| crystal | space group | case | functional | average volume per atom [Å3/atom] |
|---|---|---|---|---|
| ordered AgCl₀.₇₅Br₀.₂₅ | P4/mmm, #123 | - | DFT (PBEsol) | 19 |
| La₆Mn₂₃C | Fm3̄m, #225 | - | DFT (PBE) | 15 |
| Sn₃N₄ (tin nitride) | P31c, #159 | uniaxial strain ∥ [11̄00]: -1.2% | DFT (PBEsol) | 17 |
| Ti₃W₃Ir₂ | Pmm2, #25 | -1.2% (001) biaxial strain | DFT (PBEsol) | 15 |
| ordered Ta₀.₅Nb₀.₅N | Imm2, #44 | -2% (100) biaxial strain | DFT (PBEsol) | 10 |
| LaTaTe | P4/nmm, #129 | under 4 GPa pressure | r2SCAN meta-GGA | 28 |
| ordered AlP₀.₅As₀.₅ | R3m, #160 | +4.5% (0001) biaxial strain | DFT-LDA | 23 |
| TiVO4 | I-4m2 | started as Imm2 | SevenNet-0 (machine-learned potential) | 12 |